r2SCAN+rVV10 gives Ca and Ta co-doped wurtzite GaN (33.3% and 16.7% of cation sites, respectively) (stress-free, one quasi-random Ga24Ca16Ta8N48 cell, single domain) (remark: not checked against measurements) an elastic constant C11 of 138 GPa, an elastic constant C12 of 71 GPa, an elastic constant C13 of 61 GPa, an elastic constant C33 of 92 GPa and an elastic constant C44 of 44 GPa.
r2SCAN ΔSCF on r2SCAN+rVV10 geometries predicts that an Al atom (bonded to 3 Cl, and to Co of the surface) of intact adsorbed AlCl3 on bare CoSi2(111) slab whose topmost trilayer is Si–Co–Si (coverage 0.91 per nm²) (remark: not checked against measurements) has a core-level Al 2p3/2 binding-energy shift (relative to Al bonded to 3 Cl in gaseous AlCl3, after adding the adsorbate-free surface's work function) of -3.21 eV, an initial-state part of the Al 2p3/2 shift (relative to Al bonded to 3 Cl in gaseous AlCl3, after adding the adsorbate-free surface's work function) of -0.45 eV and a final-state (screening) part of the Al 2p3/2 shift (relative to Al bonded to 3 Cl in gaseous AlCl3, after adding the adsorbate-free surface's work function) of -2.76 eV.
PBEsol ΔSCF on HSE06 geometries predicts that the mean line of the regular Al atoms inside the Al0.25Ga0.75N in a stack of Al2O3/Al0.25Ga0.75N(0001) interface (remark: one small model of the interface; the glass has partly ordered) has a core-level Al 2p binding energy (from the valence band maximum of Al0.25Ga0.75N, calibrated to one measured line) of 72.30 eV.
ωB97M-V//ωB97X-D3(BJ) gives the product complex for the gas-phase ligand-exchange reaction SiCl4 + AlI3 → SiCl3I + AlClI2 (singlet) (remark: not checked against measurements) an enthalpy at 298 K relative to the separated reactants of -19.9 kJ/mol.
harmonic transition-state theory on rev-vdW-DF2 gives the reaction Ru(chd)(CO)3* → Ru(cyclo[CH2CHCHCHCHCH])(CO)3* + H* on Ru(0001) precovered with 10.1 O per nm² (1.59 nm² cell, chd: 1,3-cyclohexadiene) (remark: this method missed its lab check on clean surfaces' barriers) a log10 of the forward rate constant in s⁻¹ (200 °C) of 4.5, a log10 of the forward rate constant in s⁻¹ (300 °C) of 6.7, a log10 of the forward rate constant in s⁻¹ (400 °C) of 8.2, a log10 of the backward rate constant in s⁻¹ (300 °C, per site at unit coverages) of 4.7 and a log10 of the reaction probability per collision from the gas (300 °C, if the layer doesn't block it) of -2.0.
r2SCAN+rVV10 predicts that a C atom (bonded to 3 H and Al; C-Al 1.94 Å) of intact adsorbed AlMe2Cl on α-cristobalite SiO2 (101) with silanol number αOH = 4.9 nm⁻² (single silanols) (coverage 0.61 per nm²) has a bond length C-H of 1.09 Å and a height above the adsorbate-free surface's top heavy atom of 2.9 Å.
r2SCAN+rVV10 gives the reaction Si-C + H2O → Si-OH + H-C of one molecule with one Si-C bond in bridged organosilica glass (SiCOH) with 25% CH2 and 75% O bridges (simulated as Si32C16O48H32) (at one 1.87 Å bond picked as typical, with the attacked Si bonded to 2 O and 2 C, and the leaving C to 2 H and 2 Si at angles of 108°, 108° and 120° to the bond) (remark: barely checked against measurements; the glass is a bond-switching model; probably about 0.2 eV too low, to judge by coupled cluster on molecules) a transition-state energy (relative to the free gas and the empty glass) of 1.82 eV and an activation barrier (from the molecule's lowest state beside the bond) of 2.25 eV.
PBEsol on r2SCAN geometries gives vacancy-assisted Co migration in ZrN (zirconium nitride) [Fm-3m, No. 225] (on Zr's site, paired with a vacancy of Zr, rich limits set by the pure elements or spontaneous vacancies, ignoring other compounds) (remark: the same calculation in r2SCAN missed its lab check; diffusion in real samples may be far faster) an activation energy of diffusion with equilibrium vacancies (Zr-rich) of 5.50 eV and an activation energy of diffusion with equilibrium vacancies (N-rich) of 2.53 eV.
rev-vdW-DF2//r2SCAN+rVV10 predicts that ZnEt2 adsorbed on amorphous Al2O3 with 7.2 F per nm² (coverage 0.45 per nm², intact) (remark: not checked against measurements; one small patch, and a learned potential made the glass; the surface is metastable, as it has a lower form; at best metastable, as a reacted form is lower in r2SCAN+rVV10; a bond of the surface opens) has an adsorption energy (negative if bound) of -0.83 eV.
DFT-r2SCAN gives an O atom (bonded to 2 Ga and 1 Zn; 3.45 Å from the defect) at interstitial H (charge +1; as a hydroxyl; nearest metals Zn at 2.4 Å, Zn at 2.5 Å, In at 2.7 Å, Ga at 3.5 Å and In at 3.6 Å) in InGaZnO4 in a low-density amorphous state at 5.24 g/cm³ (remark: not checked against measurements; a learned potential made the glass; without the cell's charged background, about 0.2 eV higher per unit of positive charge; with the core hole its sign may differ) an initial-state O 1s binding-energy shift (relative to its element's mean in the defect-free film) of 0.05 eV and an initial-state O 1s binding-energy shift (relative to the same atom without the defect) of 0.06 eV.
DFT-r2SCAN predicts that Ge replacing Si neighboring O replacing N (GeSi–ON) in beta-silicon nitride [P63/m, No. 176] (charge +1, on the N site with 3 Si at 1.73 Å) has a Bader charge of N (one atom 2.2 Å from the defect's centre) of -2.08 e, a Bader charge of N (mean over 2 atoms 2.3 Å from the defect's centre) of -2.07 e, a Bader charge of Si (mean over 2 atoms 2.4 Å from the defect's centre) of 3.12 e, a Bader charge of N (one atom 2.8 Å from the defect's centre) of -2.33 e, a Bader charge of N (mean over 2 atoms 3.0 Å from the defect's centre) of -2.33 e and a Bader charge of Si (one atom 3.1 Å from the defect's centre) of 3.12 e.
r2SCAN+rVV10 gives the etch reaction InF3(s) + 3 HNMe2(g) → In(NMe2)3(g) + 3 HF(g) of bulk InF3 [R-3c] an overall reaction energy per atom removed of 5.47 eV.
PBE0-D3(BJ)//ωB97X-D3(BJ) gives the gas-phase ion-pair process e⁻ + ZrF(OH)3 → ZrF(OH)2⁺ + OH⁻ + e⁻ (remark: not checked against measurements) a thermochemical threshold energy at 0 K of 10.51 eV.
PBE0-D3(BJ) on r2SCAN+rVV10 geometries gives one NO molecule in fluorine-doped silicate glass (SiOF) with 7 at% F (Si36F8O68 supercell) (remark: not checked against measurements; the glass is a bond-switching model; the search can miss sites where the gas takes an electron or reacts) a solution energy at the lowest site (from the free gas, negative if bound, median over 5 cells) of -0.26 eV.
B2GP-PLYP-D3(BJ)//ωB97X-D3(BJ) gives gas-phase SnOI fragmenting into SnO and atomic iodine (remark: not checked against measurements) a bond dissociation energy at 0 K of 0.56 eV.
r2SCAN+rVV10//rev-vdW-DF2 gives bond scission in adsorbed CH3CH(CH2)O yielding CH3CH(CH)O* + H* on the Si/Ti-terminated (131) plane of the C54 polymorph of TiSi2 (Miller indices for a < b < c) (remark: not checked against measurements) a reaction energy (each species adsorbed separately) of 0.45 eV.